First-principles data

Formula; Symmetry; Method; Shortest distance between two atoms [Å]
Na2CoGaO4; #12; PBEsol; 1.943
FeCo2Pt3; #12; PBE; 2.657
Ge3Si6C; Cm; PBEsol; 2.013
GaAlSb2; Cm; PBEsol; 2.792
InAlO3; #9; PBEsol; 1.758
Y2Sc3N5; C2/m; PBEsol; 2.240
ordered In0.75Ga0.25P; #8; r2SCAN; 2.366
ordered GaP0.8As0.2; #8; PBE; 2.382
W2MoCrN4; Cm; PBEsol; 2.049
TiAl4; #12; PBE; 2.658
ordered Hf0.8Ti0.2C; #12; PBEsol; 2.237
TaW6; #12; PBEsol; 2.722
CuInSSe; #9; PBE; 2.305
AuIn2Sn2; #12; PBE; 2.968
RuPtGeSi; P21; r2SCAN; 2.521
Ir3Ni2; #12; PBEsol; 2.526
ordered HfGe0.5Si1.5; #5; PBEsol; 2.621
YNbO4; #4; PBEsol; 1.920
NbW3Ti2C6; C2/m; PBEsol; 2.144
TiVO4; #7; PBEsol; 1.830
SnPb2Mg3Se6; #12; r2SCAN; 2.770
Ti2W3; #12; PBEsol; 2.676
TaVF; #8; LDA; 2.031
BaNCSCl; #11; PBEsol; 1.188
beta-Ga2O3; #12; LDA; 1.820
InAl2AsBi2; #8; r2SCAN; 2.465
ScBN2; C2/m; PBE; 1.421
ordered Ge0.5Si0.5O2; #5; PBE; 1.631
ordered Hf0.5Ti0.5O2; #4; PBEsol; 1.873
W3Ge2Si4; #12; LDA; 2.568
Ga6P5As; #5; PBE; 2.382
Hf2VC3; #12; PBE; 2.130